Relaxed structures from a DFT study of Zr on In's site next to interstitial O in In2O3 (Ia-3); on the In site with 6 O at a mean 2.19 Å

They can include metastable forms, forms that only their symmetry keeps from distorting, and reference structures, such as a clean host or a free molecule. Many lattices were held, and may come from another functional. Learned potentials proposed many of the starting structures, and made any amorphous part.

A supercell with the defect (63 In, 97 O and 1 Zr atoms, net moment 1 μB), relaxed in HSE06:
161
Lattice="0 -10.157 -10.157 0 -10.157 10.157 -10.157 0 10.157" pbc="T T T"
In -2.203 -10.148 -7.618
In -0.005 -7.611 -7.273
O -0.982 -11.563 -6.419
O -1.436 -8.8 -6.044
In -2.547 -12.352 -5.083
In -0.022 -10.145 -5.068
O -1.431 -13.894 -4.112
O -3.65 -8.795 -4.078
O -4.123 -11.583 -3.741
O -1.356 -11.134 -3.656
O -0.967 -6.463 -3.682
In -0.009 -12.699 -2.884
In -2.291 -5.013 -2.634
In -2.194 -15.243 -2.543
In -2.91 -10.194 -2.542
In -5.084 -12.715 -2.197
O -2.921 -6.724 -1.588
O -3.736 -14.283 -1.434
O -6.45 -11.157 -1.428
O -1.394 -9.218 -1.398
O -0.996 -3.733 -1.367
O -0.971 -13.82 -1.345
O -4.18 -8.858 -1.292
O -1.407 -16.581 -0.977
O -3.676 -11.54 -0.965
O -1.11 -6.653 -0.548
In -2.54 -13.058 -0.004
In -7.634 -12.358 -0.012
In -5.13 -10.216 0.021
In -0.006 -10.167 0.005
Zr -2.622 -7.984 -0.047
In -5.038 -5.094 -0.035
In -2.543 -2.874 -0.011
O -3.647 -16.577 0.94
O -1.428 -11.507 0.972
O -6.517 -8.822 0.992
O -3.636 -6.463 1.024
O -1.428 -1.338 0.966
O -0.973 -18.888 1.346
O -4.113 -13.813 1.329
O -1.038 -8.735 1.327
O -4.1 -3.675 1.334
O -1.342 -14.274 1.418
O -6.079 -11.595 1.351
O -8.826 -11.124 1.42
O -3.745 -9.178 1.403
O -6.408 -6.047 1.404
O -1.336 -4.083 1.425
In -0.004 -12.703 2.195
In -5.111 -7.614 2.223
In -0.008 -2.525 2.211
In -2.889 -15.237 2.527
In -2.2 -10.162 2.545
In -2.874 -5.071 2.545
In -7.3 -10.157 2.552
In -5.079 -12.69 2.873
In -0.005 -7.621 2.869
In -5.08 -2.54 2.876
O -6.442 -14.243 3.634
O -3.75 -11.106 3.645
O -4.114 -16.657 3.673
O -1.341 -16.197 3.668
O -9.196 -13.811 3.741
O -0.975 -11.574 3.73
O -8.831 -9.184 3.67
O -6.069 -8.734 3.748
O -4.114 -6.499 3.743
O -1.343 -6.05 3.652
O -6.422 -4.109 3.65
O -3.742 -0.961 3.661
O -3.667 -13.868 4.074
O -6.51 -11.494 4.106
O -1.422 -8.812 4.101
O -8.735 -6.421 4.106
O -3.661 -3.731 4.1
In -5.132 -15.223 5.008
In -5.087 -20.299 5.085
In -2.548 -17.408 5.07
In -7.638 -13.025 5.08
In -2.553 -12.336 5.061
In -5.093 -10.153 5.082
In 0 -10.154 5.075
In -7.633 -7.96 5.09
In -2.541 -7.274 5.075
In -10.149 -5.08 5.086
In -5.081 -5.08 5.073
In -0.002 -5.081 5.081
In -7.62 -2.881 5.073
O -1.421 -13.866 6.014
O -3.664 -8.813 6.041
O -6.502 -6.423 6.044
O -6.507 -16.573 6.055
O -8.753 -11.489 6.05
O -3.778 -16.121 6.31
O -6.076 -13.792 6.402
O -4.116 -11.569 6.412
O -9.205 -8.728 6.434
O -0.973 -6.506 6.419
O -6.051 -3.661 6.413
O -6.408 -19.327 6.513
O -8.828 -14.261 6.504
O -1.35 -11.125 6.495
O -6.436 -9.186 6.506
O -3.735 -6.05 6.493
O -8.813 -4.101 6.496
In -5.003 -17.727 7.289
In -0.011 -12.703 7.268
In -5.079 -7.616 7.269
In -7.271 -15.231 7.607
In -7.977 -10.156 7.623
In -2.886 -10.152 7.614
In -7.268 -5.08 7.61
In -5.108 -12.672 7.947
In -10.149 -17.775 7.959
In -10.155 -7.61 7.982
O -8.8 -16.213 8.734
O -3.768 -14.177 8.71
O -6.434 -11.121 8.738
O -1.341 -9.183 8.731
O -8.787 -6.032 8.737
O -6.029 -16.661 8.81
O -9.194 -11.581 8.815
O -4.107 -8.73 8.806
O -6.046 -6.508 8.808
O -9.214 -1.437 8.814
O -8.73 -18.98 9.185
O -6.51 -13.9 9.182
O -3.655 -11.474 9.184
O -8.754 -8.817 9.195
O -6.506 -3.743 9.184
In -5.077 -10.154 10.15
In -2.538 -7.961 10.146
In -5.078 -5.085 10.149
In -7.609 -17.434 10.15
In -10.148 -15.241 10.151
In -7.618 -12.359 10.156
In -0.006 -10.153 10.155
In -7.615 -7.272 10.155
In -10.088 -5.022 10.184
O -8.739 -13.894 11.127
O -6.503 -8.819 11.119
O -8.715 -3.719 11.155
O -9.178 -16.66 11.5
O -6.049 -11.582 11.497
O -9.142 -6.503 11.532
O -8.818 -11.129 11.579
O -3.735 -9.187 11.569
O -6.412 -6.046 11.573
In -5.079 -7.623 12.329
In -7.956 -15.236 12.687
In -7.274 -10.156 12.697
In -7.958 -5.094 12.712
O -8.819 -9.184 13.808
O -9.185 -13.816 13.889
O -6.052 -8.735 13.889
O -6.501 -11.5 14.263
O -8.74 -6.424 14.282
In -7.611 -7.96 15.248
O -8.739 -11.5 16.205
O -9.186 -8.74 16.578
In -7.959 -10.156 17.765
